First-principles data

Task: estimate the r2SCAN+rVV10 result for a surface Si atom (bonded to O and 2 Si, and to F of the adsorbate; 1.5 Å below the adsorbate-free surface's top heavy atom) beside reacted hexafluorobutadiene (split into C4F5 (on Si) and F (on Si)) on Si(100)-2×1 surface saturated with H–Si–Si–OH dimers, all oriented the same way within a row (adsorption density 0.85 nm⁻²) (remark: other products may be lower).
Answer: Si–O bond length 1.64 Å, minimum Si–Si bond length 2.33 Å, longest Si–Si bond length 2.35 Å and r(Si_surf–F_ads) 1.61 Å